Simulation summary

When a surface Zn atom (bonded to H and 3 O; 1.4 Å below the adsorbate-free surface's top heavy atom) beside intact adsorbed trisilylamine on hydroxylated wurtzite ZnO(0001), with 5.6 bridging OH per nm² (coverage 0.92 per nm²) is calculated with PBEsol ΔSCF on r²SCAN+rVV10 geometries (remark: its lab check passed, but had no case like this; the slab has an unscreened polarization field; the slab's own field lowers the top's lines by roughly 0.2 eV against the substrate's; its calibration, in a metal, may not carry over; at best metastable, as a reacted form is lower; a bond of the surface opens), the EB(Zn 2p3/2) (adsorbate-free surface E_vac = 0, calibrated to one experimental line) is 1024.41 eV.